We ran BEEF-vdW on rev-vdW-DF2 geometries on an ordered monolayer of the alcohol C10H5F17O (R-OH → RO* + H*, R = 1H,1H,2H,2H-perfluorodecyl, H* on a surface anion) on clean (101) facet of anatase-phase TiO2 (2-molecule cell, 2.07 molecules/nm²) (remark: this kind of calculation missed its lab check; such changes were mostly too negative) and found that its WF shift vs. uncoated substrate (flat-band vacuum-level step) is -0.69 eV.